First-principles data

According to PBEsol on rescaled r2SCAN geometries, a free-standing 1.36 nm diameter [110] nanowire of ScAl in Pm-3m (36 atoms per repeat, as Al18Sc18) (remark: this method missed its lab check on elements' work functions) has an electron work function of 3.54 eV.
According to DFT-r2SCAN, a free-standing (100) slab, 0.7 nm thick, of Ru₂Si in #62 (16-atomic-layer slab, Ru-terminated on both sides, unrelaxed spacing of 0.18 Å to the subsurface Si layer) (remark: this method missed its lab check on elements' work functions; magnetic here, unlike the bulk, perhaps spuriously) has an electron work function of 4.55 eV.
At the r2SCAN+rVV10 level, Cl/Co(0001) with 1.6 Cl atoms nm⁻² adsorbed on the originally clean surface (simulation cell with a 0.63 nm² cross-section parallel to the surface) (remark: this method missed its lab check on level shifts) shows an E_vac − E_F of 5.05 eV and a ΔΦ relative to the unmodified surface of -0.02 eV.
According to rev-vdW-DF2, a Me-amd adlayer on the Al-terminated (101̄1) surface of Ni₂Al₃ (1.21 nm² cell, Me-amd: N,N'-dimethylacetamidinate) has a work function for an areal density of 3.3 adsorbates per nm² of 1.81 eV, a layer-averaged Bader charge of the adsorbates at a surface density of 3.3 nm⁻² of -1.01 e, a work function for an areal density of 4.1 adsorbates per nm² of 1.70 eV and a layer-averaged Bader charge of the adsorbates at a surface density of 4.1 nm⁻² of -1.00 e.
According to r2SCAN+rVV10, initially bare ZrN(100), after adsorbing 28.6 F per nm² (0.84 nm² cell) (remark: a rebuilt layer, which a real surface needn't reach; its electronic state is in doubt; the slab may be too thin) has an E_vac − E_F of 5.65 eV and a ΔΦ relative to the unmodified surface of 3.36 eV.
At the DFT-r2SCAN level, a free-standing (111) slab, 0.71 nm thick, of Au in #225 (slab of 3 atomic layers, ordered N adlayer (6.8 atoms/nm²) on the top surface) (remark: this method missed its lab check on elements' work functions; the adsorbed layer is unstable against desorbing as molecules) shows a WF (avg. of top and bottom faces) of 5.64 eV.
According to DFT-r2SCAN, a free-standing (112̄0) slab, 0.68 nm thick, of Ru in #194 (slab of 5 atomic layers, ordered F adlayer (5 atoms/nm²) on the top surface) (remark: this method missed its lab check on elements' work functions; magnetic here, unlike the bulk, perhaps spuriously) has a WF (avg. of top and bottom faces) of 5.09 eV.
At the DFT-r2SCAN level, an isolated [001] nanowire with a diameter of 1.23 nm, made of TiSi₂ in #63 (30 atoms per unit cell, composition Ti₁₀Si₂₀) (remark: this method missed its lab check on elements' work functions) shows an electron work function of 3.94 eV.
At the DFT-r2SCAN level, a free-standing (111) slab, 1.19 nm thick, of Ag in #225 (slab of 5 atomic layers, ordered F adlayer (6.9 atoms/nm²) on the top surface) (remark: this method missed its lab check on elements' work functions) shows a WF (avg. of top and bottom faces) of 5.51 eV.
According to rev-vdW-DF2, SiF-covered Ir(100) (1.19 nm² of surface per periodic cell) has a work function for an areal density of 0.8 adsorbates per nm² of 5.98 eV, a layer-averaged Bader charge of the adsorbates at a surface density of 0.8 nm⁻² of 0.77 e, a work function for an areal density of 5.0 adsorbates per nm² of 6.48 eV, a layer-averaged Bader charge of the adsorbates at a surface density of 5.0 nm⁻² of 0.86 e, a work function for an areal density of 7.6 adsorbates per nm² of 6.59 eV and a layer-averaged Bader charge of the adsorbates at a surface density of 7.6 nm⁻² of 0.96 e.
At the rev-vdW-DF2 level, an adlayer of hfac on Al/Cu-terminated η2-CuAl(001) (axes b < c < a) (1.48 nm² cell, hfac: hexafluoroacetylacetonate) (remark: at best metastable in rev-vdW-DF2) shows a work function for an areal density of 0.7 adsorbates per nm² of 5.03 eV, a layer-averaged Bader charge of the adsorbates at a surface density of 0.7 nm⁻² of -2.42 e, a work function for an areal density of 2.0 adsorbates per nm² of 5.33 eV and a layer-averaged Bader charge of the adsorbates at a surface density of 2.0 nm⁻² of -1.97 e.
According to RPBE//r2SCAN+rVV10, initially bare Rh(100), after adsorbing 13.9 I per nm² (1.15 nm² cell) (remark: a rebuilt layer, which a real surface needn't reach; r2SCAN+rVV10 missed its lab check on level shifts; r2SCAN+rVV10's magnetism here may be an artefact) has an E_vac − E_F of 5.68 eV and a ΔΦ relative to the unmodified surface of 0.76 eV.